Computed values

According to r²SCAN, HfMn2Co3Sb3 (Imm2) has a K0 of 110 GPa. According to r2SCAN+rVV10, Ag4Sn (I4/m) has a K0 of 101 GPa. At the r2SCAN+rVV10 level, hexagonal Nd(OH)3 shows a K0 of 76 GPa. At the r2SCAN+D4 level, Ga4O3(AsO4)2 (P1) shows a K0 of 49 GPa. According to r2SCAN+U, brannerite-type CdV2O6 has a K0 of 87 GPa. According to r2SCAN+rVV10, half-Heusler ScPtSb has a K0 of 128 GPa. According to r2SCAN+rVV10, Ta5Se8 (P6_3/mmc) has a K0 of 93 GPa. According to r2SCAN+U, MnSnSiO6 (P312) has a K0 of 245 GPa.